Simulation summary

α-cristobalite SiO2 cut along the (101) plane and hydroxylated to 4.9 Q³ Si–OH groups per nm², etch step (*O)SiF3 + HF(g) + NH3(g) → *OH + NH3(g) + SiF4(g) (HF breaking the last Si-O back bond, with NH3 as the proton's relay), 1.63 nm² cell by rev-vdW-DF2//r²SCAN+rVV10 (remark: r2SCAN+rVV10 missed its lab check on barriers; a barrierless path may exist; a higher saddle may lie on the way; a lower path may exist; a proton is already shared or passed in the adsorbed state; the saddle covers only a later part of the step) => activation barrier relative to the adsorbed reactants 0.74 eV, overall Ea (max. rise from any state to a later one, incl. desorption) 1.81 eV
otherwise clean GaAs(111)A-2×2, reaction Cl* + H* → HCl(g) (recombinative desorption) at two bonded surface atoms (Ga-Cl and As-H), 1.66 nm² cell by RPBE//r²SCAN+rVV10 (remark: r2SCAN+rVV10 missed its lab check on barriers) => activation energy 1.02 eV, reverse reaction barrier relative to the adsorbed product state 0.42 eV
hydroxylated bixbyite Y2O3(111) with 3.1 bridging OH/nm², reaction O-Y(MeCp)2* + H2O → O-Y(MeCp)(OH)* + MeCpH (co-reactant's ligand exchange; following O-H* + Y(MeCp)3 → O-Y(MeCp)2* + MeCpH; the grafted Y is bonded to one O and one OH of the surface), 1.94 nm² cell by r²SCAN+rVV10 (remark: this method missed its lab check on barriers; the barrier may be largely the molecule's release from another site) => activation barrier relative to the adsorbed state 1.06 eV, ETS − E(separated reactants) -0.02 eV, reverse reaction barrier relative to the adsorbed product state 0.24 eV
β-ZrF4(-111), ligand transfer F* + Al(CH3)3 → CH3* + AlF(CH3)2, which hands CH3 to a top Zr atom (originally bonded to 6 F), 1.80 nm² cell by r²SCAN+rVV10 (remark: this method missed its lab check on barriers; a higher saddle may lie on the way; a lower path may exist) => activation barrier relative to the adsorbed state 0.30 eV, ETS − E_separated reactants -0.53 eV, activation energy of the reverse reaction, measured from the adsorbed products 0.71 eV